1. near-interface V_Ga at the Al₂O₃/In₀.₅Ga₀.₅As(001) interface, As-terminated, 2.4 Å from interface 2 on the In₀.₅Ga₀.₅As side, lower As-terminated In₀.₅Ga₀.₅As (001) abutting Al₂O₃, 4×As coordination: HISS (remark: one site in one model; one charge is only metastable; the defect moves or rebonds away from this site; not converged with the cell's size; the same calculation in HSE06 missed its lab check) +2/+1 trap level above the In₀.₅Ga₀.₅As valence band edge -0.45 eV, +1/-1 trap level above the In₀.₅Ga₀.₅As valence band edge 1.04 eV, -1/-2 trap level above the In₀.₅Ga₀.₅As valence band edge 1.49 eV, -1/-3 trap level above the In₀.₅Ga₀.₅As valence band edge 1.24 eV